Computed values

Formula; System; Functional; Remark; ¹¹⁵In quadrupole coupling C_Q (eQV_zz/h) [MHz]
underdense amorphous InGaZnO4 of density 4.75 g/cm³; "In atom (bonded to 5 O; 3.22 Å from the defect) at interstitial H (charge -1; as H on metal; nearest metals Ga at 1.7 Å, In at 2.0 Å, In at 2.4 Å, In at 3.2 Å and Ga at 3.4 Å)"; HSE06 on r²SCAN geometries; "such values missed their lab check, which had only other elements; a learned potential made the glass; usually not the lowest form at this charge"; -103